| formula | symmetry | system | theory | remark | calculated Eg (direct) [eV] |
|---|---|---|---|---|---|
| Pb4SeTe3 | R-3m | - | PBEsol | - | 0.662 |
| cubic YbTe | #225 | - | HSE06 | 4f levels left out | 3.295 |
| orthorhombic HfGe2SiO8 | #47 | uniaxial strain ∥ [001]: +0.5% | HSE06@PBE | - | 3.451 |
| cubic MgZnAl4O8 | #216 | - | PBE0@PBE | - | 7.119 |
| PbSiCl6 | C2 | -2.4% uniaxial strain along [100] | RPBE+D3 | - | 3.685 |
| Ge3Si2 | R3m | +1.5% biaxial strain in the (100) plane | HSE06 | - | 1.158 |
| WMoTe4 | - | sheet | HSE06 | - | 1.624 |
| monoclinic LaCu2InO4 | #12 | under biaxial strain of -2% in the (001) plane | HSE03 | - | 2.383 |